Simulation summary

[PBEsol] ordered Hf0.5Zr0.5SSe, P-on-Se substitution (PSe) (site 1 of 4) in a sheet, 1 in 12 (remark: doubtful): workfunction = 6.0 eV
[PBEsol] ordered InAs0.5Sb0.5(100) surface (space group P4/nmm, no. 129), 5.7 Å film: workfunction = 4.4 eV
[HSE06] Ca2CuGe2 (space group C2/m), (010) surface, 8.6 Å film: workfunction = 3.3 eV
[HSE06] ordered Hf0.8Ti0.2N(001) surface (space group I4/m, no. 87), 8.9 Å film: workfunction = 1.9 eV
[HSE12] Ga2Pt2Rh(11-20) surface (space group P-3m1, no. 164), 8.2 Å film (remark: doubtful): workfunction = 4.8 eV
[PBEsol] Cd2Ge2Sr(100) surface (space group I4/mmm, no. 139), 4.5 Å film: workfunction = 3.4 eV
[PBEsol] Ge2Ru2Sm(100) surface (space group I4/mmm, no. 139), 4.2 Å film (remark: doubtful): workfunction = 4.3 eV
[PBEsol] Cu3Pd2Y2(100) surface (space group C2/m, no. 12), 4.4 Å film: workfunction = 3.3 eV
[SOGGA] Ru5Si4Ta(110) surface (space group P4/mmm, no. 123), 8.2 Å film: workfunction = 4.8 eV
[r2SCAN] MoN2Nb(11-20) surface (space group P63/mmc, no. 194), 4.3 Å film: workfunction = 3.8 eV
[HSE06] Au4Zn(10-11) surface (space group R-3m, no. 166), 7.5 Å film: workfunction = 4.7 eV
[r2SCAN+D3(BJ)] MoS3SeTa (space group Pmc21, no. 26), atomically thin sheet, 1 layer (remark: doubtful): workfunction = 6.1 eV